First-principles data

Sr2NpO5 (space group C2/c); r²SCAN+U; E_above_hull 0.0 meV/atom; mass density 6.36 g cm⁻³
Zr2At5Cl (space group Amm2); r²SCAN+rVV10; avg. Bader charge (Zr) 1.63 e; avg. Bader charge (At) -0.51 e; avg. Bader charge (Cl) -0.70 e
Rb5CuP2 (space group P63/mmc); r²SCAN+rVV10; occupation n_4p per Rb atom 6.0; VBM-referenced center of mass of the occupied Rb 4p partial DOS -12.61 eV; occupation n_3d per Cu atom 9.8; VBM-referenced center of mass of the occupied Cu 3d partial DOS -2.23 eV; occupation n_3p per P atom 4.7; VBM-referenced center of mass of the occupied P 3p partial DOS -1.19 eV
Sr2BiInS5 (space group Cmc21); r²SCAN+rVV10; effective hole mass parallel to a 0.57 mₑ; m*h,∥c 0.69 mₑ; hole effective mass along the b axis 1.7 mₑ
KNiIrF6 (space group Imma); r²SCAN+U; Ni–F nearest-neighbor distance 1.95 Å; Ir–F nearest-neighbor distance 2.00 Å; K–F nearest-neighbor distance 2.76 Å
Nb2Cu3Al (space group P63/mmc); DFT-r2SCAN; shear modulus of elasticity 80.0 GPa; Young's modulus 208 GPa; Poisson's ratio (μ) 0.30; mass density 7.94 g cm⁻³; inverse volume compressibility 175 GPa; universal anisotropy index (5G_V/GR + KV/KR − 6) 0.09
Tl5BiF8 (space group R-3m); DFT-r2SCAN; E_above_hull 85 meV/atom; cohesion energy 3.43 eV per atom; mass density 6.73 g cm⁻³; E_form (SOC) -1.908 eV per atom
Y6Ru5Cu (space group Immm); DFT-r2SCAN; ρλ along the worst axis 13.4 ×10⁻¹⁶ Ω m²